r²SCAN with the coupling to phonons gives Nb2MoGa (space group #131) (spin-orbit: if heavy) a Sommerfeld coefficient γ in r2SCAN, with any correction for spin-orbit coupling of 14.26 mJ/(mol K²).

r²SCAN+U gives Co2V2O7 (space group #14) a shear modulus of 51 GPa and a Young's modulus of 132 GPa.

DFT-PBEsol predicts that NaNb2CS2 (space group #194) has a bulk modulus of 113 GPa.

DFT-r2SCAN predicts that KBaGeNbO6 (space group #216) has a magnetic moment of 0.0 μB per atom.

r²SCANh, of the electrons alone, at long wavelengths predicts that NdTiTaO6 (space group #33) has a birefringence of 0.122 and a refractive index of 2.207.

r²SCAN+rVV10 predicts that Li2Ca5Si4S8 (space group #164) has a formation energy of -1.6 eV per atom.

DFT-r2SCAN gives a (103)-oriented surface of Be3Si2O7 (space group #4) a surface energy of 0.8 J/m².

DFT-r2SCAN predicts that a (21-31)-oriented surface of LaPd2Cd3 (space group #191) has a work function of 3.7 eV.